Computed values

According to r²SCAN, K₂HgF₄ (Fdd2) has a calculated Eg^dir (with SOC) of 3.19 eV.

At the r2SCAN+rVV10 level, BaAuScTe₃ (Pnma) shows a calculated Eg^dir (with SOC) of 0.38 eV.

According to r²SCAN, NaReF₈ (P4/nmm) has a calculated Eg^dir (with SOC) of 2.17 eV.

At the r²SCAN level, Rb₂In₂SnO₆ (C2/m) shows a calculated Eg^dir (with SOC) of 2.93 eV.

According to r2SCAN+rVV10, SbPOF₈ (P2₁/c) has a calculated Eg^dir (with SOC) of 6.08 eV.

According to r2SCAN+rVV10, Ba₂ZnSb₂ (Cmc2₁) has a calculated Eg^dir (with SOC) of 0.45 eV.

According to r²SCAN, NaIrTl2H6 (P-3m1) has a calculated Eg^dir (with SOC) of 2.50 eV.

At the r²SCAN level, Rb7CuAu4O2 (Immm) shows a calculated Eg^dir (with SOC) of 0.38 eV.

At the r2SCAN+rVV10 level, TaOI₂Cl (C2/m) shows a calculated Eg^dir (with SOC) of 1.26 eV.

At the r2SCAN+rVV10 level, PbScInCl₆ (P312) shows a calculated Eg^dir (with SOC) of 2.92 eV.

At the r2SCAN+rVV10 level, LiAgHg₂Br₆ (R3̄) shows a calculated Eg^dir (with SOC) of 1.57 eV.

According to r²SCAN, Tl2MgO4 (Imma) has a calculated Eg^dir (with SOC) of 0.18 eV.

According to r²SCAN, BaSrBi2O6 (P21) has a calculated Eg^dir (with SOC) of 1.32 eV.

At the r²SCAN level, tetragonal Na₃SbS₄ (P4̄2₁c) shows a calculated Eg^dir (with SOC) of 2.42 eV.

At the r²SCAN level, NpTaO₆ (C2/m) shows a calculated Eg^dir (with SOC) of 0.98 eV.

At the r2SCAN+rVV10 level, Tl2AgPSe4 (I-4) shows a calculated Eg^dir (with SOC) of 1.19 eV.

According to r2SCAN+rVV10, Ca2ZnSb2 (Pnma) has a calculated Eg^dir (with SOC) of 0.26 eV.

According to r²SCAN, TlLa(CO₃)₂ (C2/c) has a calculated Eg^dir (with SOC) of 4.60 eV.

At the r2SCAN+rVV10 level, NaLiSn₂Br₆ (R3) shows a calculated Eg^dir (with SOC) of 2.79 eV.

According to r²SCAN, ReAlSi (P4/nmm) has a calculated Eg^dir (with SOC) of 1.00 eV.

At the r2SCAN+rVV10 level, TlPb₂InCl₈ (P2/m) shows a calculated Eg^dir (with SOC) of 2.69 eV.

According to r2SCAN+rVV10, RbTlGeI₄ (I4mm) has a calculated Eg^dir (with SOC) of 0.76 eV.

At the r²SCAN level, FeSbS (Pbca) shows a calculated Eg^dir (with SOC) of 0.71 eV.

At the r2SCAN+rVV10 level, Rb₃K₃SnI₈ (R3̄m) shows a calculated Eg^dir (with SOC) of 3.21 eV.